{"formula": "cubic Cs3SeO4F", "sg": "P-43m", "case": "on the lattice of Cs3TeO4F", "xc": "DD-RSH-CAM", "calculated Eg (direct) [eV]": 9.001}
{"formula": "rhombohedral MgCN2", "sg": "R-3m", "case": "+2.25% shear strain between [11-20] and [1-100]", "xc": "DFT (r2SCAN)", "strain energy [meV atom⁻¹]": 0.943, "shear stress component [GPa]": 1.236}
{"formula": "SiBiSe3", "sg": "R-3", "xc": "PET-OMat-S+D3(BJ) (machine-learned potential)", "lowest zone-centre optic mode frequency (negative when imaginary) [cm^-1]": 26.11}
{"formula": "trigonal ZrTiMoN3", "sg": "P312", "xc": "hybrid DFT (HSE06)", "near-Fermi-level density of states (DOS, window half-width ≈ 0.4 eV) [states/eV per atom]": 0.293}
{"formula": "Pb2Ge3", "sg": "C2/m", "xc": "DFT-PBEsol", "bulk modulus B [GPa]": 45}
{"formula": "trigonal LiSrCuF6", "sg": "P312", "case": "+1.5% uniaxial strain along [1-100]", "xc": "r2SCAN+D4", "mean atomic volume [Å³/atom]": 13.1}
{"formula": "LaAu2Cu2", "sg": "I4/mmm", "xc": "hybrid DFT (HSE06)", "formation energy per atom [eV/atom]": -0.40}
{"formula": "orthorhombic WRh2", "sg": "Cmcm", "xc": "SevenNet-0 (machine-learned potential)", "lowest zone-centre optic mode frequency (negative when imaginary) [cm^-1]": 47.08}
{"formula": "tetragonal BaAu2Ga2", "sg": "I4/mmm", "xc": "DFT-PBEsol", "remark": "without LO-TO splitting", "highest Γ-point phonon frequency [cm^-1]": 166}
{"formula": "hexagonal LaCu2In3", "sg": "P6/mmm", "xc": "DFT-PBEsol", "near-Fermi-level density of states (DOS, window half-width ≈ 0.2 eV) [states/eV per atom]": 0.380, "G_VRH [GPa]": 42.86, "E_VRH [GPa]": 109.3, "elastic constant C11 [GPa]": 128.2, "elastic constant C12 [GPa]": 55.21, "elastic constant C13 [GPa]": 54.27}
{"formula": "rhombohedral YGaO3", "sg": "R-3c", "xc": "DFT-PBEsol", "hole effective mass mh* harmonically averaged over directions [m₀]": 1.277}
{"formula": "monoclinic NaICl2", "sg": "C2/c", "case": "+2% biaxial strain in the (001) plane, other dimensions held", "xc": "MACE-MPA-0 (machine-learned potential)", "strain energy [meV atom⁻¹]": 2.543, "average in-plane stress (tensile positive) [GPa]": 0.549}
{"formula": "orthorhombic Ga3AlAs2Sb2", "sg": "Cmm2", "xc": "DFT (r2SCAN)", "mean atomic volume [Å³/atom]": 25.8}
{"formula": "cubic Ti2CoIn", "sg": "F-43m", "xc": "DFT (r2SCAN)", "remark": "doubtful", "density [g/cm3]": 7.003, "mean nearest-neighbour distance [Å]": 2.748, "unit cell dimension a [Å]": 6.346, "average distance from the In site to its 8 nearest neighbors [Å]": 2.748}
{"formula": "monoclinic CdPb3SSeTe2", "sg": "Cm", "xc": "DFT (LDA)", "me* [m₀]": 0.17}
{"formula": "Mg2Sc2Au4B", "sg": "I4/mmm", "xc": "PET-OMat-S (machine-learned potential)", "remark": "without LO-TO splitting", "highest Γ-point phonon frequency [cm^-1]": 481}
{"formula": "trigonal TiTaCSe2", "sg": "P3m1", "xc": "BEEF-vdW", "elastic constant C33 [GPa]": 18.22, "elastic constant C44 [GPa]": 4.34, "isotropic Poisson ratio (VRH)": 0.226}
{"formula": "LuTaO4", "sg": "Cmcm", "xc": "DFT-PBEsol", "G_VRH [GPa]": 33.75, "E_VRH [GPa]": 86.90, "isotropic Poisson ratio (VRH)": 0.287, "polycrystalline longitudinal sound velocity [km/s]": 3.881, "transverse wave speed cT in a polycrystalline solid [km/s]": 2.120}
{"formula": "tetragonal MgAg2Sn", "sg": "P4/mmm", "xc": "DFT (r2SCAN)", "formation energy per atom [eV/atom]": -0.07}
{"formula": "cubic Laves phase NbCr2", "case": "-1.6% uniaxial strain along [001]", "xc": "PET-OMat-S (machine-learned potential)", "lowest zone-centre optic mode frequency (negative when imaginary) [cm^-1]": 188.1}
{"formula": "half-Heusler ZrRhBi", "xc": "PBEsol+SOC", "remark": "without LO-TO splitting", "highest Γ-point phonon frequency [cm^-1]": 195}
{"formula": "rhombohedral BiSbAs2", "sg": "R3m", "case": "+0.5% uniaxial strain along [1-100]", "xc": "HSE06+D3(BJ)", "calculated bandgap [eV]": 0.00}
{"formula": "monoclinic BaBi2O4", "sg": "C2/m", "case": "at 3 GPa", "xc": "r2SCAN+D3(BJ)", "remark": "without LO-TO splitting", "highest Γ-point phonon frequency [cm^-1]": 668}
{"formula": "rhombohedral Au2Cu2SnSb", "sg": "R3m", "xc": "DFT (LDA)", "mean atomic volume [Å³/atom]": 19.3}
{"formula": "cubic GeP2", "sg": "Pa-3", "case": "at 16 GPa", "xc": "DFT (r2SCAN)", "near-Fermi-level density of states (DOS, window half-width ≈ 0.4 eV) [states/eV per atom]": 0.162}
{"formula": "CdZn3S2Se2", "sg": "Pm", "xc": "rSCAN", "remark": "doubtful: it includes the strain energy of another functional's geometry", "formation energy per atom [eV/atom]": -0.86}
{"formula": "rhombohedral BaTiO3", "sg": "R3m", "case": "+0.8% biaxial strain in the (11-20) plane", "xc": "DFT-PBEsol", "static dielectric constant κ": 47.1, "expt.": "unstrained BaTiO3 (trigonal, R3m): static permittivity = 500 (173 to 203 K, approximate, below 1e8 Hz)"}
{"formula": "hexagonal Zn7Sb", "sg": "P-6m2", "xc": "r2SCAN+SOC", "mean atomic volume [Å³/atom]": 17.0}
{"formula": "monoclinic KRbMgZn2Se4", "sg": "Cm", "xc": "optB88-vdW", "remark": "doubtful: it includes the strain energy of another functional's geometry", "formation energy per atom [eV/atom]": -1.07}
{"formula": "β-Sn", "sg": "I41/amd", "case": "+0.5% uniaxial strain along [001]", "xc": "DFT-PBEsol", "near-Fermi-level density of states (DOS, window half-width ≈ 0.2 eV) [states/eV per atom]": 0.468, "average Fermi velocity [10⁵ m/s]": 12.73, "strain energy [meV atom⁻¹]": 0.146, "axial stress under uniaxial loading (tensile positive) [GPa]": 0.359}
{"formula": "orthorhombic Zr2PtSi2", "sg": "Immm", "xc": "DFT-PBEsol", "mean atomic volume [Å³/atom]": 16.6}
{"formula": "Zn3S2Te", "sg": "I-4m2", "xc": "DFT (r2SCAN)", "unit cell dimension a [Å]": 4.001, "c-axis lattice parameter [Å]": 16.74, "density [g/cm3]": 4.808, "mean nearest-neighbour distance [Å]": 2.406}